Calculations on MgZnSe2 (space group P3m1) with GLLB-SC yield a mean electron mass of 0.17 electron masses.

Calculations on MgCdHgTe3 (space group P3m1) with PBEsol (remark: doubtful: the gap is so narrow that the bands may be inverted) yield a mean electron mass of 0.03 electron masses.

With LDA, we obtain for Al₃As₂Sb (space group Imm2) a mean electron mass of 0.33 electron masses.

With PBE, we obtain for GaAlO₃ (space group Pmn2₁) a mean electron mass of 0.39 electron masses.

Calculations on PbZnSSe (space group P3m1) (under uniaxial strain of +1.5% in the [1-100] direction) with PBE+D3(BJ) (remark: doubtful: the gap is so narrow that the bands may be inverted) yield a mean electron mass of 0.12 electron masses.

Calculations on KScTi₂O₆ (space group Amm2) with PBE yield a mean electron mass of 5.15 electron masses.

Experimentally, GaN (P63mc) has an electron mass of 0.2 m_e (wurtzite, at band edge). With PBEsol, we obtain for alpha-gallium(III) nitride a mean electron mass of 0.15 electron masses.

With PBE, we obtain for Sc₂Al₃BN₆ (space group P3m1) a mean electron mass of 0.69 electron masses.

With PBEsol+D3(BJ), we obtain for Zn₄SSe₂Te (space group P3m1) (under biaxial strain of +0.8% in the (0001) plane) a mean electron mass of 0.12 electron masses.

Calculations on TaVO₅ (space group Cm) with AM05 yield a mean electron mass of 3.41 electron masses.

Calculations on a freestanding sheet of Ge₂S₃Se with r²SCAN (remark: doubtful) yield a mean electron mass of 0.28 electron masses.

Calculations on sodium metaborate (space group P2₁/c) with PBEsol yield a mean electron mass of 0.60 electron masses.